DFT results

At the LDA level, SnGeSSe in Pmmn, orthorhombic (0.5 GPa) shows a calculated bandgap energy of 0.00 eV. At the vdW-DF2 level, KRbH2F4 in I422, tetragonal shows an average electron effective mass of 0.54 m₀. At the r2SCAN level, Mg2CdZn2S5 in I-4m2 (-1.5% biaxial strain in the (001) plane) shows a volume per atom of 21.6 Å3/atom. At the r²SCAN+rVV10 level, L12 Ag3In (shear strain of +5.4% between the [110] and [001] directions) shows an average DOS within approximately ±0.2 eV of the Fermi level of 0.283 states/eV per atom, an average Fermi velocity of 12.68 10⁵ m/s and a shear stress of 1.952 GPa. At the rMS-RPBEl level, Ti3VC3N in R3m, rhombohedral shows an average DOS within approximately ±0.2 eV of the Fermi level of 0.317 states/eV per atom. At the TASK level, Mg2TaN3 in C2/m, monoclinic shows an average electron effective mass of 0.43 m₀. According to PBEsol, Mg2SSe in I-42d (-2% biaxial strain in the (001) plane) has a volume per atom of 24.0 Å3/atom. At the PBEsol level, NaCuInGaTe4 in I-4, tetragonal shows a harmonic mean of the directional hole effective masses of 0.154 m₀, an isotropic shear modulus μ (Hill approximation) of 10.54 GPa, an E_Hill of 28.95 GPa, an elastic stiffness constant C11 of 50.38 GPa and an elastic stiffness constant C12 of 33.29 GPa. According to r2SCAN, LiNbO3-type magnesium metasilicate (4.5 GPa) has a minimum optical phonon frequency ω_min at the Γ point (imaginary modes negative) of 291.8 cm⁻¹, a lattice thermal conductivity at room temperature, averaged over x, y and z of 24.83 W m⁻¹ K⁻¹, a lattice thermal conductivity perpendicular to the c axis at room temperature of 25.14 W m⁻¹ K⁻¹, a lattice contribution to the c-axis thermal conductivity at room temperature of 24.22 W m⁻¹ K⁻¹ and a mean κ_lat of the monoisotopic crystal at room temperature of 25.28 W m⁻¹ K⁻¹. Measurements on MgSiO3 (enstatite, Pbca) at ambient pressure find a thermal conductivity of 4.47 W/(m K) (293 K) and a thermal conductivity of 4.34 W/(m K) (293 K). At the PET-MAD-S 1.6 (machine-learned potential) level, Cs2CaI3Cl in Immm, orthorhombic shows a volume per atom of 46.5 Å3/atom. According to HSE06, Sc2GaAlN4 in P4/mmm, tetragonal (ε_biax = -2.4% in the (001) plane) has a volume per atom of 9.9 Å3/atom. At the PBEsol level, CuInS2 in R3m shows an isotropic shear modulus μ (Hill approximation) of 22.77 GPa, an E_Hill of 61.71 GPa, an elastic stiffness constant C11 of 112.8 GPa, an elastic stiffness constant C12 of 58.44 GPa, an elastic stiffness constant C13 of 43.14 GPa and an elastic stiffness constant C33 of 124.5 GPa. According to vdW-DF-C09, InGaAl2N4 in I-42m, tetragonal has a calculated minimum direct band gap of 2.035 eV. According to GW (G0W0 from PBE), Pb3SnS4 in Amm2, orthorhombic has a calculated bandgap energy of 1.02 eV. According to PBEsol, Ga3SbAs2 in I-4m2, tetragonal (remark: doubtful: two programs disagree under PBEsol) has a lattice contribution to the c-axis thermal conductivity at room temperature of 16.09 W m⁻¹ K⁻¹. According to r2SCAN, Al3P2Sb in I-4m2, tetragonal (ε_biax = -2% in the (001) plane) has a lattice strain perpendicular to the (001) planes of 1.931 %. At the r²SCAN+rVV10 level, YCuAl5 in P4/mmm shows a volume per atom of 17.6 Å3/atom. At the Stillinger-Weber (force field) level, Cd2HgSe3 in P-4m2, tetragonal shows a volume per atom of 27.8 Å3/atom. According to PET-OMAD-S (machine-learned potential), InGa2Al3P6 in P3m1, trigonal has an elastic stiffness constant C44 of 32.65 GPa, a Poisson's ratio (Voigt–Reuss–Hill average) of 0.285, a Vickers hardness (empirical model) of 5.882 GPa, a polycrystalline P-wave velocity of 6.162 km/s, a polycrystalline shear wave velocity of 3.379 km/s and a ΘD (elastic) of 405.6 K. According to PET-MAD-S 1.6 (machine-learned potential), MgCdZnTe3 in Imm2, orthorhombic has a volume per atom of 32.3 Å3/atom. According to PBEsol, LiSi2P3 in Imm2, orthorhombic (remark: doubtful: differences from other cells or methods may come from unequal k-meshes, smearings or other settings) has a minimum optical phonon frequency ω_min at the Γ point (imaginary modes negative) of 70.48 cm⁻¹. At the r²SCAN+D3(BJ) level, In5Ga2Sb3As4 in R3m, rhombohedral shows a volume per atom of 29.2 Å3/atom. At the HSE06 level, AlN in R3m (at 5 GPa) shows a calculated bandgap energy of 5.16 eV. In experiments on AlN (P63mc) at ambient pressure, the band gap is 6.28 eV. At the r2SCAN level, GeSi5C2 in Amm2, orthorhombic (remark: without LO-TO splitting) shows a highest optical phonon frequency at Γ of 633 cm⁻¹.